crystal & case & functional & Si-O distance (bond to the leaving group) [Å] \\
\hline
second intermediate in the aqueous cleavage of the Si-O bond of SiF3-OZr(OH)3 (a cluster model of a silicate of Zr) by HF with H3O⁺ & 3 further explicit waters, etchant at 1 mol/L, its parts already together, associative path; at this point: adduct & B3LYP-D4/C-PCM & 1.687 \\